| formula | case | theory | remark | O K-edge onset energy relative to that of the same atom in the defect-free cell [eV] | O K-edge XAS spectral centroid relative to that of the same atom in the absence of the defect [eV] |
|---|---|---|---|---|---|
| low-density a-InGaZnO₄ (ρ = 5.24 g/cm³) | O atom (neighbours Ga at 1.86 Å (which has 3 O), Zn at 1.87 Å (4 O), In at 2.06 Å (6 O); 2.84 Å from the defect) at an O vacancy (charge 0; the missing O was bonded to 1 In, 1 Ga and 1 Zn; nearest metals Ga at 1.4 Å, Zn at 1.8 Å, In at 2.2 Å, Zn at 3.0 Å and In at 3.5 Å) | LAK with a full core hole on r2SCAN geometries | such values missed their lab check; a learned potential made the glass | -0.40 | 0.00 |